SiMe3Cl adsorbed on hydroxylated β-Ga2O3(010), with 5.8 terminal OH and 5.8 bridging OH per nm² (coverage 0.73 × 10¹⁴ cm⁻², molecular state) was studied in r2SCAN+rVV10 (remark: at best metastable, as a reacted form is lower in r2SCAN+rVV10), where its shortest adsorbate-surface Cl(ads)···Ga(surf) contact (non-bonded) equals 3.09 Å and its largest Si-Cl bond length change upon adsorption equals 0.038 Å.